DFT results

self-consistent phonons (a learned potential corrected by r²SCAN, on DFT's structure as the potential relaxed it when warm) predicts that hexagonal ordered Ge0.5Si0.5 (P63mc) (temperature: 300) has a minimum static SCPH frequency in the supercell at 300 K with a machine-learned potential corrected to r2SCAN of 42 cm⁻¹, a static frequency of the softest cell-doubling mode at 300 K (SCPH, r2SCAN-corrected potential) of 42 cm⁻¹, a static frequency of the lowest-lying zone-centre optic mode at 300 K by SCPH with an interatomic potential corrected to the r2SCAN level of 66 cm⁻¹, an anharmonicity measure σ at 300 K from SCPH with an r2SCAN-corrected potential of 0.15, a volume at 300 K from SCPH with an r2SCAN-corrected machine-learned potential of 21.43 Å3/atom and a vibrational free energy F_vib at T = 300 K (SCPH, r²SCAN-corrected ML potential) of 12.2 meV atom⁻¹.